Simulation summary

[r²SCAN molecular dynamics] bare Pt(111), one impact of a neutral 14.3 eV Xe atom, incident at 45° from the normal, on a line that passes 1.08 Å from Pt at the top and 1.87 Å from Pt at the top, slab at 0 K, depths below the host's highest atom, negative above it (remark: one trajectory, not a mean): depth of the projectile (at 1.3 fs) = -4.23 Å, depth of the projectile (at 16.5 fs) = -3.73 Å, depth of the projectile (at 30.6 fs) = -3.27 Å, depth of the projectile (at 44.8 fs) = -2.81 Å, depth of the projectile (at 59 fs) = -2.35 Å, depth of the projectile (at 73.9 fs) = -1.93 Å
[r²SCAN molecular dynamics] pristine W(110), one impact of a neutral 25 eV Ar atom, arriving at 90° to the surface plane, directed at a point 0.1 Å from the center of the broadest gap among the uppermost atoms, line of approach 1.57 and 1.73 Å from two top tungsten atoms, target at 0 K, depths beneath the host's outermost atom, negative toward the vacuum (remark: one trajectory, not a mean): depth of the projectile (at 57.6 fs) = -0.43 Å, depth of the projectile (at 76.3 fs) = -1.05 Å, depth of the projectile (at 90.8 fs) = -1.71 Å, depth of the projectile (at 117.9 fs) = -3.00 Å, depth of the projectile (at 131.3 fs) = -3.65 Å
[r²SCAN molecular dynamics] bare silicon (100) with p(2×2) dimer buckling, one impact of a neutral 50 eV Ar atom, incident along the normal, aimed at a point 0.1 Å from the middle of the widest gap between the top atoms, on a line that passes 2.00 Å from Si 1.4 Å below the top and 0.10 Å from Si 2.7 Å below the top, slab at 0 K, depths below the host's highest atom, negative above it (remark: the slab is thin for this impact; one trajectory, not a mean): depth of the projectile (at 0.8 fs) = -2.17 Å, depth of the projectile (at 5 fs) = -1.52 Å, depth of the projectile (at 9.2 fs) = -0.87 Å, depth of the projectile (at 13.4 fs) = -0.22 Å, depth of the projectile (at 17.7 fs) = 0.43 Å, depth of the projectile (at 22.3 fs) = 1.07 Å
[r²SCAN molecular dynamics] graphite (0001), one impact of a neutral 48 eV Ar atom, arriving at 90° to the surface plane, directed at a point 0.1 Å from the center of the broadest gap among the uppermost atoms, line of approach 1.32 and 1.36 Å from two top carbon atoms, target at 0 K, depths beneath the host's outermost atom, negative toward the vacuum (remark: one trajectory, not a mean): depth of the projectile (at 0.9 fs) = -3.17 Å, depth of the projectile (at 5.1 fs) = -2.52 Å, depth of the projectile (at 9.5 fs) = -1.87 Å, depth of the projectile (at 14.2 fs) = -1.23 Å, depth of the projectile (at 16.4 fs) = -0.98 Å, depth of the projectile (at 22.6 fs) = -0.50 Å